Computed values

At the DFT (r2SCAN) level, orthorhombic ScGaO3 in Pbcn shows an energy of formation of -2.93 eV per atom. According to DFT (r2SCAN), monoclinic Cs6Sn2O7 in P21/c has an energy of formation of -1.66 eV per atom. According to DFT (r2SCAN), the (1 1 2) surface of tetragonal MgPdAs in I4/mmm has a work function of 4.88 eV. At the DFT (r2SCAN) level, rhombohedral LiVS2 in R3m shows a shear modulus of 54 GPa and a Young's modulus of 126 GPa. At the DFT (PBEsol) level, triclinic Hg2Mo2O7 in P-1 shows a volume of 18.2 Å³ per atom. At the perturbation theory (r²SCAN) level, orthorhombic CdSbAs in I212121 (temperature: 600, bands: hse06, carriers: holes, doping: 19) shows an electronic permittivity, as AMSET was given it of 15.4. According to r²SCAN+rVV10, orthorhombic MnAlSi in F222 has a largest atomic moment of 1.57 μB, a magnetisation of 0.00 T and a lead of parallel spins over the best other order of -256.6 meV per magnetic atom. At the DFT (r2SCAN) level, orthorhombic ScCoB4 in Cmmm shows a density of 4.76 g/cm³, an energy above competing phases of -38 meV/atom, a cohesive energy of 6.21 eV/atom and a states at Fermi level of 0.26 per eV per atom. According to r²SCAN+rVV10, orthorhombic GeSiO4 in Cmmm (temperature: 300) has a lattice thermal conductivity in its best direction at 300 K by the Boltzmann equation in r2SCAN of 71.96 W/(m K), a mean lattice thermal conductivity with one isotope of each element at 300 K by the Boltzmann equation in r2SCAN of 57.98 W/(m K), a share of the heat-carrying phonons' scattering that is by four-phonon collisions at 300 K by the Boltzmann equation in r2SCAN of 2.0 %, a free path beyond which half of the heat is carried at 300 K by the Boltzmann equation in r2SCAN of 67.8 nm, a lattice thermal conductivity along a at 300 K by the Boltzmann equation in r2SCAN of 42.93 W/(m K) and a lattice thermal conductivity along b at 300 K by the Boltzmann equation in r2SCAN of 50.85 W/(m K). According to HSE06+D3, rhombohedral CaGe2As2 in R-3m has a net moment of 0.00 μB per atom. According to DFT (r2SCAN), hexagonal Na3TaNb2O6 in P-6m2 (temperature: 300) has a lattice thermal conductivity in its best direction at 300 K by the Boltzmann equation in r2SCAN of 40.53 W/(m K), a mean lattice thermal conductivity with one isotope of each element at 300 K by the Boltzmann equation in r2SCAN of 28.36 W/(m K), a share of the heat-carrying phonons' scattering that is by four-phonon collisions at 300 K by the Boltzmann equation in r2SCAN of 6.5 %, a free path beyond which half of the heat is carried at 300 K by the Boltzmann equation in r2SCAN of 47.1 nm, a lattice thermal conductivity along a at 300 K by the Boltzmann equation in r2SCAN of 40.53 W/(m K) and a lattice thermal conductivity along b at 300 K by the Boltzmann equation in r2SCAN of 40.53 W/(m K). At the DFT (r2SCAN) level, orthorhombic IrSbSe in Pmn21 shows a net moment of 0.00 μB per atom. At the the Boltzmann equation for a metal (on r²SCAN's electron-phonon coupling, with PBEsol's spin-orbit correction) level, BaAg3AuCd in P-6m2 (spin-orbit: if heavy) shows a phonon-limited resistivity at 300 K of 20.49 μΩ cm, a phonon-limited resistivity at 300 K along the best direction in r2SCAN, with any correction for spin-orbit coupling of 11.74 μΩ cm, a ratio of the highest to the lowest resistivity by direction in r2SCAN, with any correction for spin-orbit coupling of 2.78, a mean free path of electrons at 300 K in r2SCAN, with any correction for spin-orbit coupling of 7.8 nm, a Drude lifetime of the electrons at 300 K in r2SCAN, with any correction for spin-orbit coupling of 8.5 fs and a resistivity at 300 K of a square wire 8 nm wide in r2SCAN, with any correction for spin-orbit coupling of 19.1 μΩ cm. According to DFT (r2SCAN), cubic MgHfNi4 in F-43m has an energy of formation of -0.38 eV per atom. According to DFT (r2SCAN), orthorhombic BaFe2Se3 in Pmc21 has a net moment of 0.00 μB per atom. At the Meep, on r²SCAN level, monoclinic Mn4GeSi3 in P21 shows a contrast of the mask's dense lines of 95.2 % and a mask's difference in best focus between two pitches of 4.6 nm. According to r²SCAN with spin-orbit coupling, orthorhombic Rb3InAs2 in Ibam has an inversion energy by r2SCAN (negative if inverted) of 0.88 eV. According to r²SCAN+rVV10, trigonal BiNi2Te3 in P-3m1 has a calculated band gap of 0.00 eV. According to DFT (r2SCAN), monoclinic Cs2LaGaTe4 in C2/m has a density of 4.54 g/cm³, an energy above competing phases of 104 meV/atom and a cohesive energy of 3.39 eV/atom. At the DFT (r2SCAN) level, the (101) surface of GeSi8As7 in P2/m shows a work function of 5.09 eV. At the DFT (r2SCAN) level, tetragonal Cu3SiS4 in I-42m shows a shear modulus of 34 GPa and a Young's modulus of 91 GPa. At the hybrid DFT (HSE06) level, monoclinic Mg3(SeO4)2F2 in P21/c shows a volume of 13.0 Å³ per atom. According to DFT (r2SCAN), SrAg4In8 in I4/mmm has a net moment of 0.00 μB per atom. At the G₀W₀@r²SCAN level, IrZn2 in I4/mmm shows a lifetime of electrons at 2 eV by G0W0 of 8.1 fs, an inelastic mean free path of electrons at 2 eV by G0W0 of 7.5 nm, an inelastic mean free path of electrons at 5 eV by G0W0 of 3.1 nm, a lifetime of holes at 2 eV by G0W0 of 6.7 fs and an inelastic mean free path of holes at 2 eV by G0W0 of 2.1 nm.